Calculated properties

According to r²SCAN+U, the (010) surface of FeSbO4 (space group Cmmm) (ending in O over FeSbO2) has a surface energy of 0.65 J/m².
At the r2SCAN level, C₅NbZr₄(110) surface (space group I4/mmm, No. 139) (C5NbZr4-terminated, with C5NbZr4 beneath) shows a surface energy of 1.57 J/m².
At the r2SCAN level, Al₂Mg(001) surface (space group I4₁/amd, No. 141) (MgAl-terminated, with 2 Al beneath) shows a surface energy of 0.79 J/m².
According to r2SCAN, orthorhombic Tm-123(011) surface (terminated by half a plane of O, with O and Cu beneath) has a surface energy of 1.15 J/m².
At the r²SCAN+rVV10 level, C₆H₆CuN₈O₄(001) surface (space group P2₁/c, No. 14) (terminated by N (out of ON₂), with N, CH, ON (out of ON₂) and N beneath) shows a surface energy of 0.49 J/m².
According to r2SCAN, Au₂BaP₄(013) surface (space group Fddd, No. 70) (P-terminated, with P and BaAu₂ beneath) has a surface energy of 0.57 J/m².
At the r2SCAN level, rubidium oxalate(021) surface (space group Pbam, No. 55) (O-terminated, with Rb beneath) shows a surface energy of 0.24 J/m².
According to r2SCAN, Al₈Fe₄La(110) surface (space group I4/mmm, No. 139) (terminated by half a plane of LaFe₂, with 2 Al beneath) has a surface energy of 1.88 J/m².
According to r2SCAN, the (001) surface of Cr5Se8 (space group C2/m) (ending in half a plane of Se over Cr) has a surface energy of 0.47 J/m².
At the r2SCAN level, wurtzite-stannite Cu₂MgS₄Si(110) surface (MgS-terminated, with CuS beneath) shows a surface energy of 0.39 J/m².
According to r2SCAN, lanthanum trifluoride(101̄0) surface (space group P6₃cm, No. 185) (F-terminated, with LaF, F and LaF₃ beneath) has a surface energy of 0.81 J/m².
According to r2SCAN, Cu3Au-type Cu₃Pd(111) surface (Cu3Pd-terminated, with Cu3Pd beneath) has a surface energy of 1.51 J/m².
At the r²SCAN+rVV10 level, the (001) surface of La4GeSb2Se (space group P2/m) (ending in half a plane of GeSe over 2 La) shows a surface energy of 1.40 J/m².
At the r²SCAN+rVV10 level, the (101) surface of cotunnite (PbCl2) (space group Pnma) (ending in Cl over Pb) shows a surface energy of 0.35 J/m².
At the r2SCAN level, BaGe₂Mg₃(100) surface (space group C2/m, No. 12) (Mg-terminated, with Ge, Mg and Ba beneath) shows a surface energy of 0.79 J/m².
According to r2SCAN, H₆Mg₂Na₂Ni(101) surface (space group Pnma, No. 62) (Na-terminated, with NaH₂ beneath) has a surface energy of 0.48 J/m².